Simulation summary

amorphous Si3N4 with 4.3 NH2 and 4.3 NH per 100 Å² of surface, reaction N-H* + Hf(NMe2)4 → N-Hf(NMe2)3* + HNMe2 (Hf(NMe2)4 = tetrakis(dimethylamido)hafnium) at a full inhibitor layer of acetic acid (bound by AcOH + NH2* → C2H3O2* + NH3; 4.3 per nm²), less one molecule per cell,, surface cell area 1.16 nm² by r2SCAN+rVV10 (remark: one patch of a glass that a learned potential made; the slab has a lower form) => Bader atomic charge of the H atom taking part in the reaction, at the transition state 0.49 e, Bader atomic charge of the Hf atom taking part in the reaction, at the transition state 2.41 e